gaseous Zn(OH)(acac)⁻, doublet, anion of: (acetylacetonato)(hydroxo)zinc; ωB97X-D3(BJ); minimum center–ligand bond length r(Zn–O): 1.859 Å; largest Zn–O separation between centre and ligand: 1.909 Å; minimum O-Zn-O angle: 105 deg; maximum bond angle θ(O-Zn-O): 130 deg